DFT results

Within transition-state theory on r2SCAN+rVV10, the reaction HfI4 → HfI4* (between the inhibitors) at a full inhibitor layer of 3-hexyne (bound by hexyne → C6H9* + ½ H2; 3.2 per nm²), less one molecule per cell, on bare Ru(0001) (1.57 nm² cell, gas at 10 Pa) (remark: not checked against measurements; from a constrained structure, not a true saddle; the inhibitors move aside, over an unknown barrier; the top may be a constrained point on the way into the layer; with estimated vibrations) is found to have a log10 of the site-normalised net rate (s⁻¹) at 150 °C, parallel reactions not considered of 0.5, a log10 of the site-normalised net rate (s⁻¹) at 250 °C, parallel reactions not considered of 0.2 and a log10 of the site-normalised net rate (s⁻¹) at 350 °C, parallel reactions not considered of 0.1. Within transition-state theory on optB88-vdW//r2SCAN+rVV10, the reaction OH* + BuPO3H2 → O2P(OH)Bu* + H2O (BuPO3H2 = butylphosphonic acid) on a-SiO2 (4.1 OH/nm²) (cell footprint 1.45 nm², gas pressure set to 10 Pa) (remark: r2SCAN+rVV10 missed its lab check on sticking probabilities; one patch of a glass that a learned potential made; the slab has a lower form) is found to have a log10 of the site-normalised net rate (s⁻¹) at 150 °C, parallel reactions not considered of -0.2, a log10 of the site-normalised net rate (s⁻¹) at 250 °C, parallel reactions not considered of 1.5, a log10 of the site-normalised net rate (s⁻¹) at 350 °C, parallel reactions not considered of 0.7 and a log10 of the site-normalised net rate (s⁻¹) at 450 °C, parallel reactions not considered of 0.0. Within transition-state theory on rev-vdW-DF2//r2SCAN+rVV10, the reaction benzotriazole → C6H4N3* + H* (by N-H scission, opening one of the surface's Si-N bonds) on non-crystalline Si3N4 with 4.3 surface NH2 and 4.3 surface NH per square nanometer (cell footprint 1.16 nm², gas pressure set to 10 Pa) (remark: this method missed its lab check on sticking probabilities; its edge-sharing tetrahedra may be unusually reactive; one patch of a glass that a learned potential made; the product can fall back, so it assumes a further step that takes 1 s; the slab has a lower form; with estimated vibrations) is found to have a log10 of the site-normalised net rate (s⁻¹) at 150 °C, parallel reactions not considered of -5.2, a log10 of the site-normalised net rate (s⁻¹) at 250 °C, parallel reactions not considered of -6.7, a log10 of the site-normalised net rate (s⁻¹) at 350 °C, parallel reactions not considered of -7.8 and a log10 of the site-normalised net rate (s⁻¹) at 450 °C, parallel reactions not considered of -8.5. The reaction O-H* + MoCl5 → O-MoCl4* + HCl at a full inhibitor layer of benzotriazole (bound by benzotriazole + OH* → C6H4N3* + H2O; 3.6 per nm²), less one molecule per cell, on amorphous Al2O3 with 7.2 OH per nm² (1.11 nm² cell, gas at 10 Pa) was studied in transition-state theory on rev-vdW-DF2//r2SCAN+rVV10 (remark: not checked against measurements; from a constrained structure, not a true saddle; one patch of a glass that a learned potential made; the slab has a lower form; the true top may be higher; with estimated vibrations), where its log10 of the site-normalised net rate (s⁻¹) at 250 °C, parallel reactions not considered equals -0.7, its log10 of the site-normalised net rate (s⁻¹) at 400 °C, parallel reactions not considered equals -1.1 and its log10 of the site-normalised net rate (s⁻¹) at 550 °C, parallel reactions not considered equals -1.3. The reaction HfCl4 → HfCl3* + Cl* at a full inhibitor layer of butylamine (bound by BuNH2 + OH* → C4H10N* + H2O; 4.2 per nm²) on a-HfO2 (6.7 OH/nm²) (cell footprint 1.19 nm², gas pressure set to 10 Pa) was studied in transition-state theory on ωB97M-V//r2SCAN+rVV10 (remark: not checked against measurements; from a constrained structure, not a true saddle; one patch of a glass that a learned potential made; other bonds change too; the product can fall back, so it assumes a further step that takes 1 s; with estimated vibrations), where its log10 of the site-normalised net rate (s⁻¹) at 150 °C, parallel reactions not considered equals 4.2, its log10 of the site-normalised net rate (s⁻¹) at 250 °C, parallel reactions not considered equals 4.1 and its log10 of the site-normalised net rate (s⁻¹) at 350 °C, parallel reactions not considered equals 4.0. The reaction [C6H13S]* + Mo(CO)6 → [C6H13S]Mo(CO)5* + CO at a full inhibitor layer of hexanethiol (bound by HexSH → C6H13S* + ½ H2; 6.1 per nm²) on clean W(110) surface (cell footprint 1.48 nm², gas pressure set to 10 Pa) was studied in transition-state theory on r2SCAN+rVV10 (remark: not checked against measurements; a higher saddle may lie on the way; from a constrained structure, not a true saddle; other bonds change too; the separated products may be too high; the top may be a constrained point on the way into the layer; with estimated vibrations), where its log10 of the site-normalised net rate (s⁻¹) at 150 °C, parallel reactions not considered equals -24.4, its log10 of the site-normalised net rate (s⁻¹) at 250 °C, parallel reactions not considered equals -20.2 and its log10 of the site-normalised net rate (s⁻¹) at 350 °C, parallel reactions not considered equals -17.4. Within transition-state theory on optB88-vdW//r2SCAN+rVV10, the reaction MoOF4 → MoOF4* (between the inhibitors) at a full inhibitor layer of butanethiol (bound by BuSH → C4H9S* + ½ H2; 5.9 per nm²), less one molecule per cell, on clean Mo(110) surface (cell footprint 1.54 nm², gas pressure set to 10 Pa) (remark: not checked against measurements; from a constrained structure, not a true saddle; other bonds change too; the adsorbed precursor is ionized, so this holds only at about one per cell; the inhibitors move aside, over an unknown barrier; the top may be a constrained point on the way into the layer; with estimated vibrations) is found to have a log10 of the site-normalised net rate (s⁻¹) at 250 °C, parallel reactions not considered of 4.2, a log10 of the site-normalised net rate (s⁻¹) at 400 °C, parallel reactions not considered of 4.2 and a log10 of the site-normalised net rate (s⁻¹) at 550 °C, parallel reactions not considered of 4.0. Within transition-state theory on ωB97M-V//r2SCAN+rVV10, the reaction Si-H* + Ge2H6 → Si-GeH2(GeH3)* + H2 on dimerized Si(100)-(2×1) surface saturated with one H atom per dimer atom (cell footprint 1.18 nm², gas pressure set to 10 Pa) (remark: r2SCAN+rVV10 missed its lab check on sticking probabilities; an upper limit; with estimated vibrations) is found to have a log10 of the site-normalised net rate (s⁻¹) at 150 °C, parallel reactions not considered of -27.4, a log10 of the site-normalised net rate (s⁻¹) at 250 °C, parallel reactions not considered of -21.9, a log10 of the site-normalised net rate (s⁻¹) at 350 °C, parallel reactions not considered of -18.2 and a log10 of the site-normalised net rate (s⁻¹) at 450 °C, parallel reactions not considered of -15.5. Within transition-state theory on rev-vdW-DF2//r2SCAN+rVV10, the reaction Hf(OiPr)4 → C12H27HfO4* + H* (by C-H scission; Hf(OiPr)4 = tetraisopropoxohafnium) at a full inhibitor layer of butanethiol (bound by BuSH → C4H9S* + ½ H2; 6.1 per nm²) on bare Cu(111) (1.48 nm² cell, gas at 10 Pa) (remark: not checked against measurements; a surface atom is drawn up, over an unknown barrier; from a constrained structure, not a true saddle; the final products' energy is unknown; with estimated vibrations) is found to have a log10 of the site-normalised net rate (s⁻¹) at 150 °C, parallel reactions not considered of -39.7, a log10 of the site-normalised net rate (s⁻¹) at 250 °C, parallel reactions not considered of -32.9 and a log10 of the site-normalised net rate (s⁻¹) at 350 °C, parallel reactions not considered of -28.3.